DFT results

CoCrS2Br2, neutral Co vacancy in a sheet, 36-atom cell | PBE | density of states within about 0.4 eV of the Fermi level 0.432 states/eV per atom | spin polarisation near the Fermi level 37.18 % | largest spin moment on one atom 2.976 μB
B2 nickel monoaluminide(110) surface, film thickness 16.2 Å | LDA (remark: doubtful: it includes the strain energy of another functional's geometry) | surface energy 1.95 J/m²
inverse spinel magnesium gallate (space group Imma, #74), titanium replacing gallium (6-fold site), substituted fraction x = 1/8 | PBEsol (remark: doubtful: the moment doesn't fit the electron count, so bands are partly filled on this k-mesh) | net spin moment of the cell 0.737 μB | largest spin moment on one atom 0.626 μB
In2SbBi (space group P4mm, #99), freestanding sheet, 1 ML | PBE+D3(BJ) | mean distance to the nearest neighbour 2.979 Å | height between the outermost atoms 3.857 Å | lattice constant a 4.589 Å
Zr4Al2CS (space group P-3m1, #164), phosphorus replacing carbon, substituted fraction x = 1/4 | PBE (remark: doubtful: it includes the strain energy of another functional's geometry) | substitution energy -0.30 eV
Nb3C2 (space group P4/mbm, #127) | PET-OMAD-S (machine-learned potential) | shear modulus (Hill average) 130.4 GPa | Young's modulus (Hill average) 336.1 GPa | elastic constant C11 448.4 GPa | elastic constant C12 205.1 GPa | elastic constant C13 162.5 GPa | elastic constant C33 429.1 GPa
LaCo2Ge(11-20) surface (space group R-3m, #166), film thickness 4.0 Å | PBE | work function 3.35 eV
YTaO4 (space group I-4m2), (100) surface, 6.0 Å film | PBEsol (remark: doubtful: it includes the strain energy of another functional's geometry) | surface energy 0.92 J/m²
MgZnO2 (space group Cmmm), neutral Mg interstitial, 32-atom cell, from the pure elements | PBE (remark: doubtful: it includes the strain energy of another functional's geometry) | defect formation energy 0.78 eV
ordered WGe0.5Si1.5 (space group Amm2, #38), neutral germanium-site vacancy, 36-site supercell | PBE | mean outward shift of the defect site's first shell of neighbours -0.068 Å | largest shift of a host atom 0.206 Å
AuBiTe4(100) surface (space group P2/m, #10), film thickness 11.7 Å | PBE | work function 4.89 eV
KNaTe(001) surface (space group Pnma, #62), film thickness 18.8 Å | PBE | ionization potential 3.56 eV